DFT results

AgPt4(01-18) in R-3m | r2SCAN | specific surface energy 1.6 J m⁻²
Zn2CdTe3(33-1) in Cc | r2SCAN | specific surface energy 0.3 J m⁻²
FeBa3N3(10-12) in P6_3/m | r2SCAN | specific surface energy 0.6 J m⁻²
MgSc2Ge2(210) in P4/mbm | r2SCAN | specific surface energy 1.4 J m⁻²
In2CuLiSe4(101) in I-4 | r2SCAN | specific surface energy 0.4 J m⁻²
weberite-type NbSm3O7(101) in Cmcm | r2SCAN | specific surface energy 1.0 J m⁻²
Zn2SnSiP4 in I-4, (101) surface | r2SCAN+rVV10 | specific surface energy 1.1 J m⁻²
In2Zr3N(210) in P4_132 | r2SCAN | specific surface energy 1.5 J m⁻²
Li2C2O4 (dilithium oxalate) in P2_1/c, (10-2) surface | r2SCAN | specific surface energy 0.3 J m⁻²
NbTiYO6(011) in P2_1/c | r2SCAN | specific surface energy 1.2 J m⁻²
AuPd2Mg(210) in Fm-3m | r2SCAN (remark: perhaps lowered by a distortion) | specific surface energy 1.4 J m⁻²
Ca3Zr2O7 in Cmcm, (311) surface | r2SCAN+rVV10 | specific surface energy 1.4 J m⁻²
Gd5Y3O12 in I212121, (001) surface | r2SCAN | specific surface energy 2.1 J m⁻²
orthorhombic Cu5CsS3(012) | r2SCAN | specific surface energy 0.3 J m⁻²
LuY15Ag16Se32 in P1, (11-1) surface | r2SCAN | specific surface energy 0.6 J m⁻²
PbSi3(110) in P-4m2 | r2SCAN+rVV10 | specific surface energy 0.9 J m⁻²
NaBC4N4 (sodium tetracyanidoborate) in Fd-3m, (110) surface | r2SCAN | specific surface energy 0.2 J m⁻²
In2SbAs(110) in I-42d | r2SCAN+rVV10 | specific surface energy 0.6 J m⁻²
C4H4N2S2 in P21/c, (100) surface | r2SCAN+rVV10 | specific surface energy 0.2 J m⁻²
MgBF5(010) in C2/c | r2SCAN | specific surface energy 0.4 J m⁻²
CoTiO3 in R-3, (10-14) surface | r2SCAN | specific surface energy 1.0 J m⁻²
SnHgTl2Te4(110) in I-42m | r2SCAN+rVV10 (remark: may be polar) | specific surface energy 0.5 J m⁻²
Mg3TeO6 (magnesium orthotellurate) in R3, (0001) surface | r2SCAN | specific surface energy 1.1 J m⁻²
Sn3Li4S8(01-15) in R-3m | r2SCAN | specific surface energy 0.4 J m⁻²
CsMgBr3 (caesium magnesium bromide) in P6_3/mmc, (30-31) surface | r2SCAN+rVV10 | specific surface energy 0.2 J m⁻²
Sr3AgZr4(AsO4)8 in P1, (111) surface | r2SCAN | specific surface energy 0.5 J m⁻²
orthorhombic strontium cerium oxide(100) | r2SCAN | specific surface energy 1.0 J m⁻²
BaLaMgRuO6 in I-4, (100) surface | r2SCAN | specific surface energy 1.2 J m⁻²
Cd2Mg2KAs3(10-14) in R-3m | r2SCAN | specific surface energy 0.4 J m⁻²
Al3RuSc2(20-21) in P6_3/mmc | PBEsol | specific surface energy 1.8 J m⁻²
HgMg3Te4(110) in P-43m | r2SCAN | specific surface energy 0.3 J m⁻²
Sc2Ge(103) in Pnma | r2SCAN+rVV10 | specific surface energy 1.6 J m⁻²